Crystal & Symmetry & Case & Theory & Remark & Result \\
\hline
alpha-aluminum fluoride & R$\bar{3}$c & carbon-for-fluorine substitution & hybrid DFT (HSE06) & an unsure finite-size correction; the host's gap may be too narrow & transition level (5+/3+) above E$_{v}$ 2.84 eV; transition level (5+/3+) below E$_{c}$ 7.71 eV \\
4H-SiC & P63mc & S on C's site next to interstitial C, on the hexagonal site of C, net spin 1 μB at charge +1 and 0 μB at charge 0, in a metastable form at charge 0 & hybrid DFT (HSE06) & - & donor level (+/0) above E$_{v}$ 1.66 eV; donor level (+/0) below E$_{c}$ 1.48 eV \\
diamond-cubic Ge & Fd-3m & C on Ge's site next to N on Ge's site, net spin 0 μB at charge -1 and 1 μB at charge -2, in a metastable form at charge -1 & DFT (r2SCAN) & it has rearranged away from the named sites; one charge is never the lowest (negative U); depends on the cell's size; this method missed its lab check & double acceptor level (-/2-) above E$_{v}$ 0.27 eV; double acceptor level (-/2-) below E$_{c}$ 0.18 eV \\
bixbyite lanthanum oxide & - & magnesium-for-lanthanum substitution, on the 8a site with 6 O neighbours at a mean 2.45 Å & DD-RSH-CAM & r2SCAN misplaces the host's 4f levels; the host's gap may be too wide; this method missed its lab check & double donor level (2+/+) above E$_{v}$ 1.96 eV; double donor level (2+/+) below E$_{c}$ 4.25 eV; transition level (+/-) above E$_{v}$ 2.31 eV; transition level (+/-) below E$_{c}$ 3.91 eV \\
Nb on N's site in free-standing monolayer h-BN & - & - & hybrid DFT (HSE06) & such values missed their lab check & double donor level (2+/+) above E$_{v}$ -1.26 eV; (+2/+1) transition level referenced to vacuum -7.82 eV \\
cuprite (cuprous oxide) & - & nitrogen–chlorine defect pair ($\mathrm{N_{O}}$–$\mathrm{Cl_{O}}$), in its lowest form at each charge & DD-r2SCAN & not checked against measurements & donor level (+/0) above E$_{v}$ 0.13 eV; pressure coefficient of ε(+1/0) − E$_{V}$ -1 meV/GPa; d(E$_{C}$ − E$_{T}$)/dp, +1/0 level 22 meV/GPa \\
cobalt interstitial in amorphous GeS$_{2}$ & - & mean over cells' lowest sites & DFT (r2SCAN) & not checked against measurements; a learned potential made the glass; the guest binds to a flaw of the glass in some cells; charge or spin leaves the guest in some cells; inside a band & triple donor level (3+/2+) above E$_{v}$ -0.83 eV; double donor level (2+/+) above E$_{v}$ -0.26 eV \\
bixbyite In2O3 & Ia-3 & Ga on In's site next to a vacancy of In, on the In site with 6 O neighbours at a mean 2.18 Å and the In site with 6 O neighbours at a mean 2.19 Å, net spin 1 μB at charge -2 and 0 μB at charge -3, in a metastable form at charge -2 & HISS & one charge is never the lowest (negative U); this method missed its lab check & triple acceptor level (2-/3-) above E$_{v}$ 2.25 eV; triple acceptor level (2-/3-) below E$_{c}$ 1.30 eV \\
silicon (Si) & - & oxygen–platinum defect pair ($\mathrm{O_{i}}$–$\mathrm{Pt_{Si}}$), in its lowest form at each charge & DD-r2SCAN & - & acceptor level (0/-) above E$_{v}$ 0.89 eV; pressure coefficient of ε(0/-1) − E$_{V}$ 3 meV/GPa; d(E$_{C}$ − E$_{T}$)/dp, 0/-1 level -20 meV/GPa \\
an extra Ag atom in amorphous Ta2O5 & - & mean over cells' lowest sites & DFT (r2SCAN) & not checked against measurements; a learned potential made the glass & double donor level (2+/+) above E$_{v}$ 0.57 eV \\
ordered Ga$_{0.75}$Al$_{0.25}$P & P$\bar{4}$3m & germanium-for-aluminum substitution, an ordered alloy & r2SCAN with HSE06 band edges + a hydrogenic model with r2SCAN's band mass & this method missed its lab check & donor level (+/0) above E$_{v}$ 2.25 eV; donor level (+/0) below E$_{c}$ 0.04 eV \\
gallium nitride (GaN) & - & germanium–fluorine defect pair ($\mathrm{Ge_{Ga}}$–$\mathrm{F_{N}}$), in its lowest form at each charge & DFT (r2SCAN) & the pair may not be bound; not checked against measurements & transition level (3+/+) above E$_{v}$ 0.88 eV; pressure coefficient of ε(+3/+1) − E$_{V}$ -10 meV/GPa; d(E$_{C}$ − E$_{T}$)/dp, +3/+1 level 45 meV/GPa \\
alpha-quartz SiO2 & P3221 & Al on Si's site next to interstitial H, net spin 1 μB at charge -1 and 0 μB at charge -2 & DFT (r2SCAN) & one charge is never the lowest (negative U); the pair isn't bound at some charges; this method missed its lab check & double acceptor level (-/2-) above E$_{v}$ 4.98 eV; double acceptor level (-/2-) below E$_{c}$ 1.62 eV \\
α-quartz germanium dioxide & - & selenium-for-oxygen substitution & G₀W₀@r2SCAN + r2SCAN relaxation energies & the host's gap may be too narrow; not converged with the cell's size; not checked against measurements & donor level (+/0) above E$_{v}$ 2.74 eV \\
monoclinic gallium oxide & - & vacancy–nitrogen defect pair ($\mathrm{V_{Ga}}$–$\mathrm{N_{O}}$), on the Ga site with 4 O neighbours at a mean 1.84 Å and the O site with 3 Ga neighbours at a mean 1.87 Å, net spin 2 μB at charge 0 and 1 μB at charge -1 & hybrid DFT (HSE06) & one charge is never the lowest (negative U) & acceptor level (0/-) above E$_{v}$ 2.92 eV; acceptor level (0/-) below E$_{c}$ 1.29 eV \\
InAlP2 & P-4m2 & Re on In's site & hybrid DFT (HSE06) & spin-orbit coupling matters here, and is left out; less sure for a partly filled d or f shell; a charge may not be stable & double donor level (2+/+) above E$_{v}$ 0.13 eV; double donor level (2+/+) below E$_{c}$ 2.13 eV \\